The sulfur-sulfur pair (S_C–S_C) in carbon (space group Fd-3m) (lowest-energy configuration for each charge state) was studied in DD-r2SCAN, where its transition level above valence band (+2/+1) equals 2.76 eV, its pressure coefficient of the transition level's height above the valence band (+2/+1) equals -14 meV/GPa and its pressure coefficient of the transition level's depth below the conduction band (+2/+1) equals 19 meV/GPa. a single Mg adatom at an A step (with a square microfacet) of Ir(111) was studied in r2SCAN+rVV10 (remark: this method missed its lab check on metal adatoms), where its adsorption energy at the step's foot, from the free atom (negative if bound) equals -4.187 eV. Within r2SCAN on HSE06 geometries, a substitutional vanadium atom in diamond-cubic germanium (space group Fd-3m) (at the measured lattice, charge -1, spin 1, about Td symmetry, nucleus: Ge with 3 Ge at 2.44 Å and 1 V at 2.47 Å, 2.47 Å from the atom with the most spin, mean of 4 alike) (remark: the isotropic part lacks core polarization) is found to have an isotropic ⁷³Ge hyperfine coupling a of 23.4 MHz and an axial ⁷³Ge hyperfine coupling b (A∥ = a + 2b) of 1.10 MHz. the V_O-2H complex in a-InGaO with In:Ga = 1:2 (mean of the values at the individual sites) was studied in DFT-r2SCAN (remark: a learned potential made the glass; not checked against measurements), where its reaction energy per H of filling the vacancy from H2 gas (negative if favourable) (charge +2 when empty and 0 when filled, Fermi level at the conduction band minimum) equals 0.27 eV. The gallium-boron pair (Ga_Mg–B_Mg) in rocksalt magnesium monoxide (charge +1, spin 1/2, about Cs symmetry, nucleus: Mg with 6 O at 2.04 to 2.12 Å and 1 B at 2.53 Å, 2.53 Å from the atom with the most spin) was studied in DFT-HSE06 (remark: this charge is never the stable one; the isotropic part lacks core polarization), where its principal ²⁵Mg hyperfine value (smallest in size) equals -3.72 MHz, its principal ²⁵Mg hyperfine value (middle in size) equals -3.78 MHz and its principal ²⁵Mg hyperfine value (largest in size) equals -4.20 MHz. The band of the bend of OH bonded to Si (mixed with the Si-O stretch of OH bonded to Si; the lower in wavenumber of 2 such; 2 modes per cell) at the reacting site after the step Hf-O-H* + AlMe3 → Hf-O-AlMe2* + CH4 (earlier: HfCl4 binds at O-H and loses Cl as HCl, then H2O replaces the grafted group's Cl with OH, releasing HCl (three times)) on SiO2(101) (α-cristobalite, 4.9 single silanols/nm²) (cell area 1.6 nm²) was studied in r2SCAN+rVV10 (remark: not checked against measurements; the product may have lower forms), where its infrared intensity (per cell, field normal to the surface) equals 75 km/mol. Within r2SCAN on r2SCAN+rVV10 geometries, a surface Ti atom (bonded to H and 7 Si, and to C of the adsorbate; level with the adsorbate-free surface's top heavy atom) beside intact adsorbed SiH3(NiPr2) on clean (001)-oriented C54 TiSi2 surface (surface coverage 0.64 nm⁻²) (remark: the thin slab distorts; the surface is metastable, as it has a lower form; a bond of the surface opens) is found to have a Bader charge of Ti (ground state) of 1.25 e and a Bader charge of Ti (with the core hole, counting its charge) of 0.85 e. Within r2SCAN on r2SCAN+rVV10 geometries, one N2 molecule in amorphous Sc2O3 (at one cell's lowest site, centred 2.19 Å from the nearest atom of the undisturbed glass, closest contact N to O 2.36 Å) (remark: not checked against measurements; a learned potential made the glass; bonds of the glass change; for the intact gas, which may also react with the glass) is found to have a solution energy (from the free gas, negative if bound) of 1.37 eV. Within PBE0-D3(BJ) on r2SCAN+rVV10 geometries, the reaction Si-O + NH3 → Si-NH2 + H-O of one molecule with one Si-O bond in amorphous-phase TiSi2O6 (arithmetic mean across 3 typical bonds) (remark: barely checked against measurements; a learned potential made the glass; probably about 0.2 eV too low, to judge by coupled cluster on molecules; the search is unsure in glasses with a metal; at some sites the attacked bond doesn't fully break; at some sites it includes a lasting rearrangement of the glass) is found to have a transition-state energy (relative to the free gas and the empty glass) of 1.83 eV. Within DFT-r2SCAN, the hydrogen-magnesium pair (H_i–Mg_Ga) in zincblende gallium monoarsenide (space group F-43m) (charge 0, atom: As with 3 Ga at 2.42 to 2.43 Å and 1 Mg at 2.48 Å, 2.5 Å from the defect) is found to have a Bader charge of As (ground state) of -0.99 e and a change in the Bader charge of As (from the perfect crystal) of -0.32 e. The titanium-fluorine pair (Ti_Hf–F_O) in ordered Hf0.5Zr0.5O2 (space group Pc) (polar o-phase, (001) planes stacked Hf/Zr/Hf/Zr, q = +1, O site with 2 × d(Hf–O) of 2.04–2.13 Å and 1 × d(Zr–O) of 2.17 Å) was studied in DFT-r2SCAN (remark: such values missed their lab check), where its initial-state O 1s binding-energy shift from the perfect crystal (one atom 1.9 Å from the defect's centre) equals 0.30 eV, its initial-state O 1s binding-energy shift from the perfect crystal (one atom 2.0 Å from the defect's centre) equals 0.53 eV, its initial-state O 1s binding-energy shift from the perfect crystal (one atom 2.1 Å from the defect's centre) equals 0.32 eV, its initial-state O 1s binding-energy shift from the perfect crystal (one atom 2.5 Å from the defect's centre) equals 0.14 eV, its initial-state O 1s binding-energy shift from the perfect crystal (one atom 3.0 Å from the defect's centre) equals 0.15 eV and its initial-state O 1s binding-energy shift from the perfect crystal (one atom 3.1 Å from the defect's centre, the lower in value of 2 sorts there) equals 0.00 eV. an O vacancy near the interface of amorphous ZrO2 on amorphous Al2O3 (3.2 Å into the amorphous ZrO2 from interface 1, at a site bonded to 3 Zr) was studied in DFT-HSE06 (remark: one site in one model), where its net spin moment (charge state +1) equals 1 μB, its shortest distance across the vacancy, Zr-Zr (charge state +1) equals 3.28 Å and its largest Hirshfeld spin of one atom, on Zr (charge state +1) equals 0.31 μB. Within r2SCAN ΔSCF on r2SCAN+rVV10 geometries, a C atom (bonded to 3 H and C; one of 3 alike) of intact adsorbed NEt3 on adsorbate-free Co (0001) facet (surface coverage 1.19 nm⁻²) (remark: not checked against measurements; the hole is probably overscreened in this small cell) is found to have a core-level C 1s binding-energy shift (relative to C bonded to 3 H and C in gaseous NEt3, after adding the adsorbate-free surface's work function) of -0.62 eV and a final-state (screening) part of the C 1s shift (relative to C bonded to 3 H and C in gaseous NEt3, after adding the adsorbate-free surface's work function) of -2.29 eV. Pd on N's site in ZrN (space group Fm-3m) (rich limits set by the pure elements or spontaneous vacancies, ignoring other compounds) was studied in optB86b-vdW on r2SCAN geometries (remark: not checked against measurements), where its solution energy (Zr-rich, Pd from bulk Pd) equals 2.52 eV and its solution energy (N-rich, Pd from bulk Pd) equals 5.34 eV. Within HSE06-D3(BJ)//r2SCAN+rVV10, the etch step (*Ge)(*Si)(*SiH)GeH + HF(g) → (*Ge)(*SiH)GeHF + *SiH (HF breaking the Ge-Si back bond) on (2×1)-reconstructed Si0.5Ge0.5(100) surface with each dimer atom terminated by one hydrogen atom (initial Ge coordination: H 1.54, Si 2.40, Si 2.46, Ge 2.44 Å, 2.40 Å bond broken, cell area 1.22 nm²) (remark: not checked against measurements; one random arrangement of the alloy) is found to have an adsorption energy before reaction (negative if bound) of -0.19 eV and a reaction energy (from the separated reactants to the product) of 0.41 eV. Within optB88-vdW//rev-vdW-DF2, the reaction Si3H8* + I* → SiH3SiH2SiH2* + HI* on Si-terminated HfSi(210) (axes b < c < a) (remark: the same calculation in rev-vdW-DF2 missed its lab check; an adsorbate has partly split) is found to have an activation barrier from the separately adsorbed reactants of 1.18 eV. The zinc-magnesium pair (Zn_Al–Mg_Al) in sapphire (aluminum(III) oxide) (lowest-energy configuration for each charge state) was studied in DFT-HSE06 (remark: not checked against measurements), where its relaxation volume (charge -1, Fermi level at the valence band top) equals 9.1 Å³ and its relaxation volume (charge -1, Fermi level at the conduction band bottom) equals 0.9 Å³. an extra S atom in amorphous WSi2 (in one cell, at the highest saddle of the easiest endless path, with nearby atoms Si 2.11, Si 2.12, Si 2.34, W 2.72 Å away, without zero-point energy) was studied in PBEsol on rescaled r2SCAN geometries (remark: not checked against measurements; for H in metallic glasses such barriers are mostly above the measured ones; a learned potential made the glass), where its activation energy of permeation (per atom, from triplet S2 gas) equals 2.09 eV. Within RPBE//rev-vdW-DF2, the reaction Rh(Me-amd)(CO)2* + H* → Rh(CO)2* + HMe-amd* on Rh(111) precovered with 10.2 H per nm² (1.57 nm² cell, HMe-amd: N,N'-dimethylacetamidine, Me-amd: N,N'-dimethylacetamidinate) (remark: a ligand is bound by another atom than usual; the barrier may be far too high, as the path may not begin at the reactant's lowest pose; DFT didn't follow the whole path) is found to have an activation barrier from the separately adsorbed reactants of 0.76 eV. Within r2SCAN+rVV10, the ligand transfer F* + SiHCl3 → Cl* + SiHFCl2, which hands Cl to a top La atom (originally bonded to 9 F) on LaF3(0001) surface (1.33 nm² surface cell) (remark: other bonds change too) is found to have a Cl-La distance at the transition state (a bond that the reaction forms) of 2.87 Å, a Si-F distance at the transition state (a bond that the reaction forms) of 1.64 Å, a Si-Cl distance at the transition state (a bond that the reaction breaks) of 2.47 Å, a F-La distance at the transition state (a bond that the reaction breaks, shorter of two) of 2.60 Å, a F-La distance at the transition state (a bond that the reaction breaks, longer of two) of 3.17 Å and a lower bound on the transition state's imaginary frequency of 40 cm-1. Si/C co-substituted B1-AlN (Si on 4.17% of cation sites, C on 4.17% of anion sites) (zero pressure, one Al46Si2C2N46 SQS) was studied in r2SCAN+rVV10, where its effective coordination number of Al equals 6.0, its mean bond length of Al equals 2.020 Å, its effective coordination number of Si equals 5.9, its mean bond length of Si equals 1.956 Å, its effective coordination number of C equals 5.9 and its mean bond length of C equals 1.986 Å. Within LC-ωPBE + transition-state theory with a kT/h prefactor, •Si≡(Ge,O,Si) dangling bond near the interface of the HfO2/SiO2/Si0.5Ge0.5(001) stack with the Si0.5Ge0.5 strained to Si (0.7 Å into the Si0.5Ge0.5 from interface 1, the upper (001) face of Si0.5Ge0.5 against SiO2, total charge 0, reaction: Si• + NH3 → Si-NH2 + H) (remark: one path at one site in one model; the molecule starts bonded to another atom; the released atom ends up bonded, not free; more than one step, with one saddle converged; not checked against measurements) is found to have a log10 of the zero-point-corrected forward rate per second (at 125 °C) of -22.3 and a log10 of the zero-point-corrected forward rate per second (at 400 °C) of -7.7. Within DFT-r2SCAN, an O atom (neighbours Zn at 1.94 Å (which has 5 O), In at 1.98 Å (6 O), In at 2.03 Å (6 O); 2.8 Å from the defect) at interstitial H (charge -1; as H on metal; nearest metals Ga at 1.6 Å, Zn at 1.9 Å, Zn at 3.1 Å, In at 3.2 Å and In at 3.3 Å) in amorphous In-Ga-Zn oxide (In:Ga:Zn = 2:1:3) (remark: not checked against measurements; a learned potential made the glass; usually not the lowest form at this charge; includes a lasting rearrangement of the glass; without the cell's charged background, about 0.2 eV higher per unit of positive charge; with the core hole its sign may differ) is found to have an initial-state O 1s binding-energy shift (relative to its element's mean in the defect-free film) of -0.75 eV and an initial-state O 1s binding-energy shift (relative to the same atom without the defect) of -1.16 eV. the reaction Ru(tmm)(CO)3* → Ru(CO)3* + tmm* on Al-terminated RuAl(100) precovered with 3.1 CH3CH(CH2)CH3 per nm² (1.61 nm² cell, tmm: trimethylenemethane) was studied in RPBE//rev-vdW-DF2 (remark: only an estimate, as no saddle converged; the reactant is unbound in this method, so this means little), where its activation barrier from the adsorbed reactant equals 3.07 eV. The hydrogen-strontium pair (H_i–Sr_Hf) in ferroelectric orthorhombic hafnium(IV) oxide (charge 0, spin 1/2, about C1 symmetry, nucleus: Sr with 7 O at 2.32 to 2.49 Å and 1 H at 2.41 Å, part of the defect, 2.32 Å from the atom with the most spin) was studied in DFT-HSE06 (remark: this charge is never the stable one; the electron may be partly the host's own; the isotropic part lacks core polarization), where its principal ⁸⁷Sr hyperfine value (smallest in size) equals -13.4 MHz, its principal ⁸⁷Sr hyperfine value (middle in size) equals -13.4 MHz and its principal ⁸⁷Sr hyperfine value (largest in size) equals -34.8 MHz. An ordered monolayer of the phosphonic acid C4H11O3P (R-PO(OH)2 → RPO3* + H2, R = butyl) on bare Au(111) (4.58 molecules per nm², 1 per cell) was studied in optB88-vdW on rev-vdW-DF2 geometries (remark: not checked against measurements; noisy by about 0.05 eV; without the herringbone reconstruction), where its work function of the uncoated surface equals 5.46 eV. the intermediate in the aqueous cleavage of the Si-O bond of Si(OH)3-OPO(OH)2 (a cluster model of phosphosilicate glass) by HF with H3PO4 (3 further explicit waters, etchant at 1 mol/L, its parts already together, associative path; at this point: adduct) was studied in ωB97M-V/SMD//B3LYP-D4, where its Si-O Wiberg bond order (bond to the leaving group) equals 0.49, its intrinsic atomic orbital charge on the central Si equals 1.93 e, its intrinsic atomic orbital charge on the leaving O equals -0.98 e and its Si-F Wiberg bond order (new bond) equals 0.51. Pt on Al's site in wurtzite AlN (space group P63mc) (net spin 3 μB at charge 0 and 2 μB at charge -1) was studied in DFT-r2SCAN, where its mass-weighted displacement ΔQ between the charge states (0/-1) equals 3.13 amu^½ Å and its largest displacement of an atom between the charge states (0/-1) equals 0.20 Å. Within rev-vdW-DF2 on r2SCAN+rVV10 geometries, one He atom in amorphous-phase CaMgSi2O6 (at one cell's bottleneck, in a ring of 2 Mg, 3 Si and 5 O atoms, centred 1.86 Å from the nearest atom of the undisturbed glass, closest contact He to O 2.12 Å) (remark: not checked against measurements; a learned potential made the glass) is found to have a barrier to permeation (highest point of the easiest path through the glass, relative to the free gas) of 1.09 eV and a barrier to diffusion (highest point of the easiest path through the glass, relative to the lowest site) of 0.95 eV. Within HISS, the chlorine-arsenic pair (Cl_C–As_Si) in 4H-carborundum (on h-site C and h-site Si, spin moment 0 μB for charge +2 and 1 μB for charge +1, metastable state at charge +2) (remark: depends on the cell's size; such values missed their lab check) is found to have a vertical emission energy if radiative (electron capture at charge +2) of 0.66 eV, a vertical photoionization energy (electron release from charge +1) of 1.86 eV, a vertical emission energy if radiative (hole capture at charge +1) of 1.82 eV and a vertical photoionization energy (hole release from charge +2) of 3.02 eV. Within LAK on r2SCAN geometries, a Ga atom (bonded to 4 O; 2.06 Å from the defect) at an O vacancy (charge 0; the missing O was bonded to 3 Ga; nearest metals Ga at 1.5 Å, Ga at 1.9 Å, Ga at 2.1 Å, Zn at 3.2 Å and Zn at 3.6 Å) in Ga-Zn-O in the amorphous phase (Ga:Zn at. ratio 1:1) (remark: such values missed their lab check; a learned potential made the glass; includes a lasting rearrangement of the glass) is found to have a quadrupole coupling C_Q of ⁷¹Ga of -13.8 MHz. A surface Zr atom (bonded to 6 O, and to N of the adsorbate; 1.0 Å below the adsorbate-free surface's top heavy atom) beside the adsorbed product of the step O-H* + ZrCp(NMe2)3 → O-Zr(C5H5)(NMe2)2* + HNMe2 on hydroxylated monoclinic ZrO2(001), with 7.5 bridging OH per nm² (coverage 0.93 per nm²) was studied in r2SCAN ΔSCF on r2SCAN+rVV10 geometries (remark: its lab check passed, but had no case like this; its calibration, in a metal, may not carry over; the product may have lower forms; less sure for a transition metal in a compound), where its core-level Zr 3d5/2 binding energy (from the vacuum level of the adsorbate-free surface, calibrated to one measured line) equals 186.53 eV.